At the r2SCAN level, cobalt in an interstitial position in NbTi5C4 in #12 shows a binding energy of one added Co atom of -1.85 eV, a volume that one added Co atom takes up of 6.5 Å³ and a change of the cell's net moment with one Co atom added of -2.08 μB. According to r2SCAN, Mn4Cu3DyO12 in #204 (remark: 4f moments left out) has a largest atomic moment of 2.71 μB, a magnetisation of 0.62 T, a size of the spin polarisation at Fermi level of 100 % and a lead of parallel spins over the best other order of -85 meV per magnetic atom. At the r2SCAN level, interstitial C in ZrNbC2 in R-3m shows a binding energy of one added C atom of -3.61 eV, a volume that one added C atom takes up of 8.2 Å³ and a change of the cell's net moment with one C atom added of 0.00 μB. According to r2SCAN, a (011)-oriented Cu5Pd5Sm2 surface in #47 has a surface energy of 1.59 J/m². At the r2SCAN level, a (511)-oriented ZrBa6O8 surface in #225 shows a surface energy of 0.64 J/m². At the r2SCAN level, the (001) surface of NdMg12 in I4/mmm shows a surface energy of 0.81 J/m². At the RPBE level, a (111)-oriented Co7Mn surface in #225 shows an adsorption energy of H by RPBE of -0.49 eV, an adsorption energy of O by RPBE of -0.30 eV and an adsorption energy of H less that of O by RPBE of -0.19 eV. According to r2SCAN+U, LiLa2MoO6 in P21/c has a density of 6.27 g/cm³ and an energy above competing phases of -1 meV/atom. According to r2SCAN, CuRhDy in #74 has a mean energy of a set of vacancies of 1.26 eV. According to r2SCAN, a (110)-oriented LiSb3O8 surface in #15 has an ionization potential of 7.67 eV. At the r2SCAN+rVV10 level, a (100)-oriented MnAsSe4 surface in #12 shows a surface energy of 0.18 J/m². According to the study of a defect (r2SCAN+rVV10, against HSE06's band edges), gallium in an interstitial position in SnSe5 in #12 has a defect's formation energy in mid-gap, under the growth that favours it of 0.15 eV and an interstitial's formation energy in mid-gap, from its element of -1.58 eV. At the r2SCANh level, AlZnSbTe in #160 shows a formation energy of -0.46 eV per atom. At the r2SCAN+U level, Cu20TaO40As7 in #1 shows a formation energy of -1.16 eV per atom. According to r2SCAN, a (210)-oriented ZnNi2Gd2 surface in #127 has a surface energy of 1.19 J/m². At the r2SCAN level, a (100)-oriented Ga2Ta3Zr2Ge2 surface in #14 shows a work function of 4.83 eV. According to r2SCAN, Sc3SiTe2 in #12 has a bulk modulus of 70 GPa. According to r2SCAN, a (010)-oriented V23ZrSc4Ge24 surface in #5 has a surface energy of 1.65 J/m². At the r2SCAN level, BiPr2N in #129 shows a volume of 27.0 Å³ per atom. According to r2SCAN, from the elastic constants, Sc5Si4 in #62 has a longitudinal sound speed of a polycrystal of 7.19 km/s, a shear sound speed of a polycrystal of 4.17 km/s and a Debye temperature from the elastic constants of 515 K. At the r2SCAN level, Rh3DySi2 in #191 shows a bulk modulus of 193 GPa. At the r2SCAN level, a (0001)-oriented Fe3MnNb2 surface in #194 shows an adsorption energy of H by r2SCAN of -0.825 eV. At the PBEsol level, a (110)-oriented Ni27CrSi26 surface in #221 shows a surface energy of 0.87 J/m². At the r2SCAN+rVV10 level, the (11-1) surface of Hg8Zn3RuTe12 in P1 shows a surface energy of 0.37 J/m².